Simulation summary

Within ωB97M-V//r2SCAN+rVV10, BF3 on clean monoclinic ZrO2(-111) (non-dissociative adsorption, θ = 0.75 nm⁻²) (remark: not checked against measurements) is found to have an adsorption energy E_ads (negative = exothermic) of -2.54 eV. Within rev-vdW-DF2//r2SCAN+rVV10, CHF3 on a Ge(100)-(2×1) slab whose dimer atoms each carry one Cl (non-dissociative adsorption, θ = 0.78 nm⁻²) (remark: not checked against measurements) is found to have an adsorption energy E_ads (negative = exothermic) of -0.14 eV.